{"formula": "orthorhombic SnSe", "sg": "Pnma, No. 62", "case": "2D form, 2 monolayers", "xc": "rev-vdW-DF2", "avg. NN distance r_NN [Å]": 2.746, "distance between the outermost atomic planes [Å]": 8.742, "mean spacing of neighbouring layers [Å]": 5.816}
{"formula": "CoCu", "sg": "P63/mmc", "case": "(10-10) surface, 6.5 Å film", "xc": "PBE", "avg. NN distance r_NN [Å]": 2.443, "geometric slab thickness excluding atomic radii [Å]": 5.455, "shortest interatomic distance d_min [Å]": 2.392}
{"formula": "(100)-oriented Ga1 Sn1 surface", "sg": "I-4m2, No. 119", "case": "t_film = 16.6 Å", "xc": "PBE", "avg. NN distance r_NN [Å]": 2.932, "geometric slab thickness excluding atomic radii [Å]": 14.53, "shortest interatomic distance d_min [Å]": 2.901}
{"formula": "AuAg", "sg": "P-6m2", "case": "(11-20) surface, 10.2 Å film", "xc": "PBE", "avg. NN distance r_NN [Å]": 2.843, "geometric slab thickness excluding atomic radii [Å]": 8.729, "shortest interatomic distance d_min [Å]": 2.780}
{"formula": "ordered In₀.₅Ga₀.₅Se", "sg": "P-3m1, No. 164", "case": "2D form, 2 monolayers", "xc": "PBE+D3(BJ)", "avg. NN distance r_NN [Å]": 2.572, "distance between the outermost atomic planes [Å]": 13.38, "mean spacing of neighbouring layers [Å]": 8.137}
{"formula": "(110)-oriented ordered Sb₂Se₁.₅Te₁.₅ surface", "sg": "P-1, No. 2", "case": "t_film = 14.0 Å", "xc": "PBEsol", "avg. NN distance r_NN [Å]": 2.757, "geometric slab thickness excluding atomic radii [Å]": 13.45, "shortest interatomic distance d_min [Å]": 2.620}
{"formula": "(001)-oriented MoPt2-type VPt₂ surface", "sg": "Immm, No. 71", "case": "t_film = 12.6 Å", "xc": "PBE", "avg. NN distance r_NN [Å]": 2.703, "geometric slab thickness excluding atomic radii [Å]": 11.07, "shortest interatomic distance d_min [Å]": 2.691}
{"formula": "(001)-oriented N3 Nb1 Ti2 surface", "sg": "I4/mmm, No. 139", "case": "t_film = 12.9 Å", "xc": "PBE", "avg. NN distance r_NN [Å]": 2.089, "geometric slab thickness excluding atomic radii [Å]": 10.92, "shortest interatomic distance d_min [Å]": 2.008}
{"formula": "Fe3Co3NiPd2", "sg": "P31m", "case": "(10-10) surface, 3.8 Å film", "xc": "PBEsol", "avg. NN distance r_NN [Å]": 2.384, "geometric slab thickness excluding atomic radii [Å]": 2.654, "shortest interatomic distance d_min [Å]": 2.169}
{"formula": "(010)-oriented ordered Sc₀.₅Ga₀.₅N surface", "sg": "Pmc2₁, No. 26", "case": "t_film = 11.8 Å", "xc": "PBEsol", "avg. NN distance r_NN [Å]": 1.976, "geometric slab thickness excluding atomic radii [Å]": 9.690, "shortest interatomic distance d_min [Å]": 1.942}
{"formula": "ordered Hf₀.₅Zr₀.₅O₂", "sg": "C2/m, No. 12", "xc": "PBE", "remark": "doubtful: the cell's symmetry or starting geometry may have kept it from a lower structure", "avg. NN distance r_NN [Å]": 2.199, "shortest interatomic distance d_min [Å]": 2.195}
{"formula": "Bi2 C6 P1 V3", "case": "2D form", "xc": "PBEsol", "avg. NN distance r_NN [Å]": 1.941, "distance between the outermost atomic planes [Å]": 3.544, "cell length a [Å]": 5.587, "mean bond length at the Bi site for 3-fold coordination [Å]": 2.298, "mean bond length at the P site for 3-fold coordination [Å]": 1.824}
{"formula": "(010)-oriented ordered Hf₀.₅Ti₀.₅O₂ surface", "sg": "Pc, No. 7", "case": "t_film = 4.9 Å", "xc": "LDA", "avg. NN distance r_NN [Å]": 1.886, "geometric slab thickness excluding atomic radii [Å]": 4.130, "shortest interatomic distance d_min [Å]": 1.804}
{"formula": "(111)-oriented L12 CuNi₃ surface", "case": "t_film = 8.1 Å", "xc": "PBEsol", "avg. NN distance r_NN [Å]": 2.434, "geometric slab thickness excluding atomic radii [Å]": 6.129, "shortest interatomic distance d_min [Å]": 2.426}
{"formula": "(10-10)-oriented dhcp Al surface", "case": "t_film = 9.9 Å", "xc": "PBE", "avg. NN distance r_NN [Å]": 2.832, "geometric slab thickness excluding atomic radii [Å]": 8.907, "shortest interatomic distance d_min [Å]": 2.822}
{"formula": "(100)-oriented Bi1 Cu1 O1 Te1 surface", "sg": "P4/nmm, No. 129", "case": "t_film = 6.1 Å", "xc": "PBE", "avg. NN distance r_NN [Å]": 2.389, "geometric slab thickness excluding atomic radii [Å]": 4.536, "shortest interatomic distance d_min [Å]": 2.177}
{"formula": "(100)-oriented Ga3 Nb1 surface", "sg": "I4/mmm, No. 139", "case": "t_film = 3.8 Å", "xc": "PBE", "avg. NN distance r_NN [Å]": 2.596, "geometric slab thickness excluding atomic radii [Å]": 2.758, "shortest interatomic distance d_min [Å]": 2.578}
{"formula": "(010)-oriented ordered Ga₀.₆Al₀.₄As₀.₂Sb₀.₈ surface", "sg": "Cm, No. 8", "case": "t_film = 6.4 Å", "xc": "PBEsol", "avg. NN distance r_NN [Å]": 2.577, "geometric slab thickness excluding atomic radii [Å]": 4.900, "shortest interatomic distance d_min [Å]": 2.450}
{"formula": "Fe1 Ni1", "case": "(110) thin film, approx. thickness 10 Å, Ru instead of the outermost Fe", "xc": "PBEsol", "avg. NN distance r_NN [Å]": 2.443, "distance between the outermost atomic planes [Å]": 8.866, "substituent–host nearest-neighbor distance in the film [Å]": 2.486}
{"formula": "As2Sb2Se3Te3", "sg": "Cm", "case": "sheet, 2 layers", "xc": "PBE+D3(BJ)", "avg. NN distance r_NN [Å]": 2.656, "distance between the outermost atomic planes [Å]": 9.380, "mean spacing of neighbouring layers [Å]": 5.907}
{"formula": "ordered Hf₀.₂₅Zr₀.₇₅S₂", "sg": "P-3m1, No. 164", "case": "2D form, 1L nanosheet", "xc": "PBE+D3(BJ)", "avg. NN distance r_NN [Å]": 2.552, "distance between the outermost atomic planes [Å]": 2.916, "cell length a [Å]": 7.289}
{"formula": "SrZnPF", "case": "(100) film, about 8 Å thick, with Cd for the outermost Zn", "xc": "PBE", "avg. NN distance r_NN [Å]": 2.430, "distance between the outermost atomic planes [Å]": 6.339, "substituent–host nearest-neighbor distance in the film [Å]": 2.471}
{"formula": "(110)-oriented N2 Sc1 Y1 surface", "sg": "P4/mmm, No. 123", "case": "t_film = 9.5 Å", "xc": "PBE", "avg. NN distance r_NN [Å]": 2.251, "geometric slab thickness excluding atomic radii [Å]": 7.198, "shortest interatomic distance d_min [Å]": 2.134}
{"formula": "(11-20)-oriented Al2 C1 Te1 surface", "sg": "R3m, No. 160", "case": "t_film = 7.3 Å", "xc": "PBE", "avg. NN distance r_NN [Å]": 2.101, "geometric slab thickness excluding atomic radii [Å]": 6.631, "shortest interatomic distance d_min [Å]": 1.867}
{"formula": "(11-20)-oriented Cu1 Ta1 surface", "sg": "R-3m, No. 166", "case": "t_film = 5.5 Å", "xc": "PBEsol", "avg. NN distance r_NN [Å]": 2.546, "geometric slab thickness excluding atomic radii [Å]": 3.877, "shortest interatomic distance d_min [Å]": 2.492}
{"formula": "GaAlS3", "sg": "Cc", "case": "(010) surface, 12.8 Å film", "xc": "r²SCAN", "avg. NN distance r_NN [Å]": 2.225, "geometric slab thickness excluding atomic radii [Å]": 12.68, "shortest interatomic distance d_min [Å]": 2.176}
{"formula": "(100)-oriented Ge1 Si1 W1 surface", "sg": "I4mm, No. 107", "case": "t_film = 8.1 Å", "xc": "PBEsol", "avg. NN distance r_NN [Å]": 2.577, "geometric slab thickness excluding atomic radii [Å]": 6.682, "shortest interatomic distance d_min [Å]": 2.505}
{"formula": "(110)-oriented Co1 Cu1 Ni2 surface", "sg": "Pmm2, No. 25", "case": "t_film = 8.0 Å", "xc": "PBEsol", "avg. NN distance r_NN [Å]": 2.399, "geometric slab thickness excluding atomic radii [Å]": 6.188, "shortest interatomic distance d_min [Å]": 2.348}
{"formula": "Li1 P1 Zn1", "case": "(110) thin film, approx. thickness 14 Å, Ag instead of the outermost Li", "xc": "PBE", "avg. NN distance r_NN [Å]": 2.468, "distance between the outermost atomic planes [Å]": 12.73, "substituent–host nearest-neighbor distance in the film [Å]": 2.604}
{"formula": "(010)-oriented Mo2 W1 surface", "sg": "Fmmm, No. 69", "case": "t_film = 4.4 Å", "xc": "r²SCAN", "avg. NN distance r_NN [Å]": 2.574, "geometric slab thickness excluding atomic radii [Å]": 2.045, "shortest interatomic distance d_min [Å]": 2.569}
{"formula": "(010)-oriented ordered Sc₀.₅In₀.₅N surface", "sg": "C2/m, No. 12", "case": "t_film = 6.5 Å", "xc": "r²SCAN", "avg. NN distance r_NN [Å]": 2.121, "geometric slab thickness excluding atomic radii [Å]": 4.942, "shortest interatomic distance d_min [Å]": 2.036}
{"formula": "(110)-oriented zinc-blende GaAs surface", "sg": "F-43m, No. 216", "case": "t_film = 18.1 Å", "xc": "PBEsol", "avg. NN distance r_NN [Å]": 2.454, "geometric slab thickness excluding atomic radii [Å]": 16.59, "shortest interatomic distance d_min [Å]": 2.434}